First-principles data

compound; system; method; remark; result
a-GaZnO (Ga:Zn = 1:1); O atom (neighbours Ga at 1.83 Å (which has 4 O), Ga at 1.86 Å (4 O), Zn at 1.94 Å (4 O)), defect-free, quenched sample 4, 1 eV broadening, energy scale calibrated to ZnO's measured peak; r2SCAN with a full core hole; "not checked against measurements; a learned potential made the glass"; "σ_peak (O K-edge absorption, 1st of 2 peaks) 1.01 Mb; cross section at the 2nd of 2 maxima in the O K-edge NEXAFS 1.07 Mb"
amorphous In-Ga-Zn oxide (In:Ga:Zn = 2:3:1); "O atom (neighbours Ga at 1.90 Å (which has 5 O), Ga at 1.98 Å (4 O), In at 2.11 Å (5 O), Zn at 2.20 Å (5 O); 2.47 Å from the defect) at an O vacancy (charge 0; the missing O was bonded to 2 In and 2 Ga; nearest metals Ga at 1.6 Å, In at 1.8 Å, In at 2.5 Å, Ga at 2.8 Å and Zn at 2.9 Å), 1 eV broadening, energy scale calibrated to ZnO's measured peak"; LAK with a full core hole on r2SCAN geometries; "not checked against measurements; a learned potential made the glass"; "σ_peak (O K-edge absorption, 1st of 3 peaks) 1.14 Mb; cross section at the 2nd of 3 maxima in the O K-edge NEXAFS 0.78 Mb; peak absorption cross section σ_peak at the oxygen K edge (3rd peak out of 3) 0.31 Mb"
InGaZnO₄ (amorphous, quench rate = 270 K/ps); O atom (neighbours Zn at 2.00 Å (which has 4 O), In at 2.10 Å (6 O), In at 2.22 Å (6 O), In at 2.22 Å (6 O)), defect-free, quenched sample 6, 1 eV broadening, energy scale calibrated to ZnO's measured peak; r2SCAN with a full core hole; "not checked against measurements; a learned potential made the glass"; "σ_peak (O K-edge absorption, 1st of 2 peaks) 1.39 Mb; cross section at the 2nd of 2 maxima in the O K-edge NEXAFS 0.80 Mb"
a-GaZnO (Ga:Zn = 1:5); O atom (neighbours Ga at 1.86 Å (which has 4 O), Zn at 2.00 Å (4 O), Zn at 2.01 Å (4 O), Zn at 2.16 Å (4 O)), defect-free, quenched sample 3, 1 eV broadening, energy scale calibrated to ZnO's measured peak; r2SCAN with a full core hole; "not checked against measurements; a learned potential made the glass"; "σ_peak (O K-edge absorption, 1st of 3 peaks) 0.98 Mb; cross section at the 2nd of 3 maxima in the O K-edge NEXAFS 1.01 Mb; peak absorption cross section σ_peak at the oxygen K edge (3rd peak out of 3) 0.56 Mb"
a-InGaO (In:Ga = 2:1); O atom (neighbours In at 2.00 Å (which has 5 O), In at 2.04 Å (6 O), In at 2.19 Å (6 O)), defect-free, quenched sample 8, 1 eV broadening, energy scale calibrated to ZnO's measured peak; r2SCAN with a full core hole; "not checked against measurements; a learned potential made the glass"; "σ_peak (O K-edge absorption, 1st of 4 peaks) 1.16 Mb; cross section at the 2nd of 4 maxima in the O K-edge NEXAFS 0.73 Mb; peak absorption cross section σ_peak at the oxygen K edge (3rd peak out of 4) 0.66 Mb; absolute height of the 4th of 4 oxygen K-edge XAS peaks 0.46 Mb"
a-GaZnO (Ga:Zn = 5:1); "O atom (neighbours Ga at 1.78 Å (which has 4 O), Zn at 1.95 Å (5 O), Zn at 1.97 Å (4 O); 3.54 Å from the defect) at an O vacancy (charge 0; the missing O was bonded to 3 Ga and 1 Zn; nearest metals Ga at 1.6 Å, Ga at 1.8 Å, Ga at 2.1 Å, Zn at 2.7 Å and Ga at 3.5 Å), 1 eV broadening, energy scale calibrated to ZnO's measured peak"; r2SCAN with half a core hole; "not checked against measurements; a learned potential made the glass"; "σ_peak (O K-edge absorption, 1st of 2 peaks) 0.93 Mb; cross section at the 2nd of 2 maxima in the O K-edge NEXAFS 1.04 Mb"
amorphous indium gallium zinc oxide with an atomic ratio of In:Ga:Zn = 3:2:1; "O atom (of a hydroxyl; neighbours Ga at 1.90 Å (which has 4 O), In at 2.21 Å (6 O); H at 0.976 Å; 0.98 Å from the defect) at interstitial H (charge +1; as a hydroxyl; nearest metals Ga at 2.4 Å, Ga at 2.7 Å, In at 2.8 Å, Ga at 3.1 Å and Ga at 3.4 Å), 1 eV broadening, energy scale calibrated to ZnO's measured peak"; r2SCAN with half a core hole; "not checked against measurements; a learned potential made the glass"; O K-edge XANES peak cross-section (only peak) 1.36 Mb
a-InGaO (In:Ga = 1:2); O atom (neighbours Ga at 1.77 Å (which has 4 O), In at 2.01 Å (5 O)), defect-free, quenched sample 4, 1 eV broadening, energy scale calibrated to ZnO's measured peak; r2SCAN with half a core hole; "not checked against measurements; a learned potential made the glass"; "σ_peak (O K-edge absorption, 1st of 2 peaks) 0.87 Mb; cross section at the 2nd of 2 maxima in the O K-edge NEXAFS 1.01 Mb"
amorphous In-Ga-Zn oxide (In:Ga:Zn = 1:3:6); O atom (neighbours Zn at 1.85 Å (which has 3 O), Zn at 2.03 Å (4 O), Zn at 2.07 Å (4 O), In at 2.18 Å (5 O)), defect-free, quenched sample 8, 1 eV broadening, energy scale calibrated to ZnO's measured peak; r2SCAN with half a core hole; "not checked against measurements; a learned potential made the glass"; "σ_peak (O K-edge absorption, 1st of 4 peaks) 0.80 Mb; cross section at the 2nd of 4 maxima in the O K-edge NEXAFS 1.08 Mb; peak absorption cross section σ_peak at the oxygen K edge (3rd peak out of 4) 1.04 Mb; absolute height of the 4th of 4 oxygen K-edge XAS peaks 0.48 Mb"
amorphous indium gallium zinc oxide with an atomic ratio of In:Ga:Zn = 4:1:1; O atom (neighbours Zn at 1.90 Å (which has 4 O), Zn at 1.94 Å (4 O), In at 2.07 Å (5 O)), defect-free, quenched sample 6, 1 eV broadening, energy scale calibrated to ZnO's measured peak; r2SCAN with half a core hole; "not checked against measurements; a learned potential made the glass"; "σ_peak (O K-edge absorption, 1st of 3 peaks) 0.90 Mb; cross section at the 2nd of 3 maxima in the O K-edge NEXAFS 1.07 Mb; peak absorption cross section σ_peak at the oxygen K edge (3rd peak out of 3) 0.52 Mb"
amorphous indium gallium zinc oxide with an atomic ratio of In:Ga:Zn = 2:1:1; "O atom (of a hydroxyl; neighbours In at 2.20 Å (which has 5 O), Zn at 2.27 Å (4 O), In at 2.49 Å (6 O); H at 0.977 Å; 0.98 Å from the defect) at interstitial H (charge +1; as a hydroxyl; nearest metals Zn at 2.6 Å, In at 2.6 Å, In at 2.6 Å, Zn at 3.0 Å and Ga at 3.0 Å), 1 eV broadening, energy scale calibrated to ZnO's measured peak"; r2SCAN with a full core hole; "not checked against measurements; a learned potential made the glass"; "σ_peak (O K-edge absorption, 1st of 2 peaks) 1.27 Mb; cross section at the 2nd of 2 maxima in the O K-edge NEXAFS 1.12 Mb"
a-InGaO (In:Ga = 3:1); O atom (neighbours Ga at 1.90 Å (which has 6 O), In at 2.11 Å (5 O), In at 2.18 Å (6 O)), defect-free, quenched sample 7, 1 eV broadening, energy scale calibrated to ZnO's measured peak; LAK with a full core hole on r2SCAN geometries; "not checked against measurements; a learned potential made the glass"; "σ_peak (O K-edge absorption, 1st of 3 peaks) 0.80 Mb; cross section at the 2nd of 3 maxima in the O K-edge NEXAFS 0.75 Mb; peak absorption cross section σ_peak at the oxygen K edge (3rd peak out of 3) 0.68 Mb"
amorphous In-Ga-Zn oxide (In:Ga:Zn = 2:1:3); O atom (neighbours Zn at 2.02 Å (which has 5 O), Ga at 2.07 Å (5 O), In at 2.15 Å (5 O), In at 2.25 Å (6 O)), defect-free, quenched sample 2, 1 eV broadening, energy scale calibrated to ZnO's measured peak; r2SCAN with half a core hole; "not checked against measurements; a learned potential made the glass"; "σ_peak (O K-edge absorption, 1st of 3 peaks) 1.01 Mb; cross section at the 2nd of 3 maxima in the O K-edge NEXAFS 1.03 Mb; peak absorption cross section σ_peak at the oxygen K edge (3rd peak out of 3) 0.93 Mb"
a-InZnO (In:Zn = 2:1); mean spectrum of 8 random O atoms, defect-free, quenched sample 8, 1 eV broadening, energy scale calibrated to ZnO's measured peak; LAK with a full core hole on r2SCAN geometries; "not checked against measurements; a learned potential made the glass"; "σ_peak (O K-edge absorption, 1st of 2 peaks) 0.83 Mb; cross section at the 2nd of 2 maxima in the O K-edge NEXAFS 0.74 Mb"
a-InZnO (In:Zn = 1:2); O atom (neighbours Zn at 1.96 Å (which has 4 O), Zn at 2.00 Å (4 O), Zn at 2.12 Å (5 O), In at 2.23 Å (6 O)), defect-free, quenched sample 4, 1 eV broadening, energy scale calibrated to ZnO's measured peak; r2SCAN with a full core hole; "not checked against measurements; a learned potential made the glass"; "σ_peak (O K-edge absorption, 1st of 2 peaks) 1.22 Mb; cross section at the 2nd of 2 maxima in the O K-edge NEXAFS 0.77 Mb"
a-GaZnO (Ga:Zn = 1:2); "O atom (neighbours Ga at 1.86 Å (which has 4 O), Ga at 1.91 Å (4 O), Zn at 2.05 Å (4 O), Zn at 2.05 Å (4 O); 3.43 Å from the defect) at an O vacancy (charge +2; the missing O was bonded to 1 Ga and 2 Zn; nearest metals Zn at 2.5 Å, Zn at 2.5 Å, Ga at 2.9 Å, Ga at 3.1 Å and Ga at 3.4 Å), 1 eV broadening, energy scale calibrated to ZnO's measured peak"; r2SCAN with a full core hole; "not checked against measurements; a learned potential made the glass; includes a lasting rearrangement of the glass"; "σ_peak (O K-edge absorption, 1st of 2 peaks) 0.99 Mb; cross section at the 2nd of 2 maxima in the O K-edge NEXAFS 1.09 Mb"